We ran r2SCAN+rVV10 on S-covered Nb(110) at a coverage of 4.3 S atoms/nm², starting from the clean surface (0.92 nm² supercell) (remark: from a provisional projection) and found that its average S–Nb ICOHP of added S bonded to 4 Nb is -2.77 eV and its average S–Nb ICOBI of added S atoms coordinated to 4 Nb is 0.48.